Calculated properties

formula, symmetry, theory, assured DOS mass md* for electrons from HSE06 [mₑ], HSE06 minimum same-k energy spacing from the lowest conduction band to the next near the conduction band minimum (up to 5 eV) [eV]
monoclinic V2Bi4O11, P21/c, HSE06, 1.09, 0.05